DFT results

At the r²SCAN level, Nb6C3N (R3) shows an E_f of -0.8 eV per atom.

According to GGA-PBEsol, Al3Ni5 (No. 65) has an E_f of -0.6 eV per atom.

According to SevenNet-0 (machine-learned potential), VAl2Fe (Cccm) (remark: doubtful: it relaxed to a cell whose proportions differ from the given one's by over 8%) has an E_f of -0.2 eV per atom.

According to MACE-MPA-0 (machine-learned potential), Nb2ZrCaO8 (No. 119) has an E_f of -3.0 eV per atom.

According to PET-OMat-S (machine-learned potential), Co2Rh3Ru (No. 156) has an E_f of 0.1 eV per atom.

According to vdW-DF-cx, ScMn2Ga4 (I4/mmm) (remark: doubtful: it includes the strain energy of another functional's geometry) has an E_f of -0.3 eV per atom.

At the HSE level, CaLaGeSn (No. 38) shows an E_f of -0.8 eV per atom.

At the r2SCAN+rVV10 level, RuMo2 (No. 164) shows an E_f of 0.2 eV per atom.

According to r2SCAN+rVV10, YLu5Ru4Ni2 (I4/mmm) has an E_f of -0.5 eV per atom.

At the LDA level, Al5Ga3N7P (No. 156) (remark: doubtful: it includes the strain energy of another functional's geometry) shows an E_f of -1.1 eV per atom.

At the PET-OMat-S (machine-learned potential) level, InGeP (No. 160) shows an E_f of 0.0 eV per atom.

At the rev-vdW-DF2 level, SnSe2 (No. 166) shows an E_f of -0.3 eV per atom. In experiments on SnSe2 (P-3m1), the formation enthalpy is -124.7 kJ/mol (298 K).